SrCu2Al3 (P6/mmm, hexagonal) by r2SCAN -> atomic volume 17.9 Å3/atom
Mg16Sn15SiO48 (R3, rhombohedral) by r²SCANh -> atomic volume 11.0 Å3/atom
NdRhGe (Pnma, orthorhombic) by r2SCAN -> atomic volume 19.9 Å3/atom
CaLa7Y24O48 (R-3, rhombohedral) by HSE06 -> atomic volume 15.6 Å3/atom